Simulation summary

Crystal & Space group & Case & Functional & Result \\
\hline
PdSnS & P213 & - & PBEsol, with HSE06's band energies & percentage of n-type resistivity due to acoustic-phonon scattering, rounded to the nearest 5% 10 %; τ$_{m}$ (electrons) 38 fs; μ$_{n}$ from full matrix elements, maximum over axes 63 cm² V⁻¹ s⁻¹; n-type Seebeck coefficient magnitude predicted by that model for 10¹⁸ carriers/cm³ 570 μV/K; n-type density-of-states effective mass from HSE06 bands 2.80 m_0; abs(S) at n$_{h}$ = 10¹⁸ cm⁻³ (same model) 480 μV/K \\
Zr$_{3}$Ni$_{3}$Sb$_{4}$ & I$\bar{4}$3d & - & DFT-r2SCAN & ρ$_{calc}$ 8.28 g cm⁻³; energy relative to competing phases 16 meV per atom; atomization energy per atom 4.84 eV atom⁻¹ \\
SrCu9Ge4 & I4/mcm & - & DFT-r2SCAN & magnetic moment per atom 0.00 μ_B/atom \\
TbHI$_{2}$ & R3m & - & PBEsol, with HSE06's band energies & weighted electron mobility μ(m*$_{DOS}$/m$_{e}$)^(3/2) 140 cm² V⁻¹ s⁻¹; c-axis electron mobility 26 cm² V⁻¹ s⁻¹ \\
CdSnF$_{6}$ & R$\bar{3}$ & - & a fit to the RPA's screening (on r²SCAN's bands) & inverse screening length μ 1.41 Å⁻¹ \\
La$_{5}$IrS$_{4}$(110) slab & I4/mmm & - & DFT-r2SCAN & electron work function 2.36 eV \\
Pt4Si & P4/nmm & - & DFT-r2SCAN & ρ$_{calc}$ 17.45 g cm⁻³; energy relative to competing phases 4 meV per atom; atomization energy per atom 5.96 eV atom⁻¹; density of states at the Fermi energy 0.45 per eV per atom \\
tetragonal V$_{5}$Si$_{3}$(100) slab & - & - & DFT-r2SCAN & specific surface energy 2.75 J/m2 \\
HgBeSe2 & I-42d & temperature: 300, carriers: holes, doping: 19 & DFT-r2SCAN & AMSET-calculated p-type mobility at room temperature along the axis with the second-highest mobility 18 cm² V⁻¹ s⁻¹; relative contribution of polar optical phonons to hole scattering in the pure crystal at room temperature 99 %; Fröhlich scattering rate for holes in the pristine material at room temperature 132.5 per ps; hole mobility at p = 10¹⁹ cm⁻³ and 300 K (AMSET) 38 cm² V⁻¹ s⁻¹; AMSET electrical conductivity at room temperature for a hole concentration of 10¹⁹ cm⁻³ 61 S/cm; AMSET best-axis power factor S²σ at optimal hole doping at room temperature 16.2 μW/(cm K²) \\
Gd$_{2}$MoO$_{6}$ & C2/c & - & derived from displacements and Berry phases for the dielectric response (r²SCAN+U) & lowest polar phonon frequency 79 cm⁻¹ \\
TiV3Zn2C2 & P3m1 & - & phonons alone in r²SCAN, at 300 K & r2SCAN electron mean free path at room temperature 2.6 nm \\
Mg2PbN (magnesium lead nitride) & P63/mmc, #194 & - & DFT-r2SCAN & volume 17.6 Å^3/atom \\
Pb$_{3}$CdSe$_{4}$ & R$\bar{3}$m & - & r²SCAN's bands fitted to HSE06's (with spin-orbit coupling) & E$_{CBM}$ − E$_{VBM}$ of the bands used (HSE06+SOC) 0.43 eV \\
LiNbO3-type MgSnO$_{3}$ & - & - & Meep, on r²SCAN with the gap of HSE06 & efficiency η of a metalens zone (λ = 532 nm) 21 % \\
Sc$_{3}$SbTe$_{3}$ & I4$_{1}$32 & - & DFT-HSE06 & calculated minimum vertical gap between the valence and conduction bands 0.05 eV \\
CaSiP$_{2}$ & I$\bar{4}$2d & - & r²SCAN+rVV10 & calculated bandgap 1.58 eV \\
Rb$_{2}$CrO$_{3}$ & Cmce & - & DFT-r2SCAN & highest magnetic moment on any atom 1.37 μB; saturation magnetization 0.00 T; energy change from FM to the most stable non-FM ordering -56 meV per magnetic atom \\
HgSnS3 & C2221 & - & HSE06 with spin-orbit coupling where it matters, averaged at 300 K, over all directions & average hole effective mass (HSE06) 1.24 m_0 \\
CdAlSbS & Pmn2$_{1}$ & temperature: 300, grain: 20 & DFT-HSE06 & κ$_{L}$,c (300 K, BTE, HSE06) 8.24 W m-1 K-1 \\
Mg6Ag5Tl & P4/mmm & - & DFT-r2SCAN & incompressibility 61 GPa \\
NiPdGe$_{2}$ & P2$_{1}$/m & - & DFT-r2SCAN & E$_{f}$ -0.33 eV atom⁻¹ \\
AgMnInTe$_{3}$ & I$\bar{4}$2d & - & DFT-r2SCAN & ρ$_{calc}$ 5.52 g cm⁻³; energy relative to competing phases 8 meV per atom; atomization energy per atom 2.99 eV atom⁻¹ \\
MgZnSi$_{2}$P$_{4}$ & I$\bar{4}$ & - & r²SCAN+rVV10 & incompressibility 88 GPa \\
WSi & P213 & (210) surface & DFT-r2SCAN & specific surface energy 2.57 J/m2 \\